compound  space group  system  theory  E(ε) − E(0) [meV per atom]  avg. in-plane stress (+ = tension) [GPa]
NiCo3Si8  R-3m  under biaxial strain of +2% in the (10-10) plane  GFN1-xTB (tight binding)  5.992  3.190